Q: What does DFT-r2SCAN give for CoBaO2 in #152?
A: The magnetic moment is 0.00 μB per atom.

Q: What does DFT-r2SCAN give for FeNaS2 in #146?
A: The magnetic moment is 0.00 μB per atom.

Q: What does r2SCAN0 give for cesium lithium sulfate in #159?
A: The magnetic moment is 0.00 μB per atom.

Task: estimate the DFT-r2SCAN result for GaNi6Fe in #123.
Answer: magnetic moment 0.80 μB per atom

Task: estimate the r2SCAN+rVV10 result for BaMn5Sb4 in I-4m2.
Answer: magnetic moment 0.50 μB per atom

Q: What does r2SCAN+rVV10 give for PbPaSb in #129?
A: The magnetic moment is 0.00 μB per atom.

Task: estimate the DFT-r2SCAN result for FeHf2 in #227.
Answer: magnetic moment 0.00 μB per atom

Q: What does DFT-r2SCAN give for calcium tungstate in #63?
A: The magnetic moment is 0.00 μB per atom.